bare NiSi(010), in the setting Pnma, whose b is the shortest axis, surface Ni atom (bonded to 4 Si, and to Cl of the adsorbate; 0.1 Å above the adsorbate-free surface's top heavy atom; one of 2 alike) beside intact adsorbed SiHCl3, coverage 0.89 per nm² | RPBE ΔSCF on r2SCAN+rVV10 geometries (remark: its lab check passed, but had no case like this; the thin slab distorts; the surface is metastable, as it has a lower form; at best metastable, as a reacted form is lower) | ΔEB(Ni 2p3/2) relative to the substrate line -0.84 eV